Calculated properties

HgCd2STe2 in C2 was studied in r2SCAN0, where its theoretical band gap equals 1.73 eV.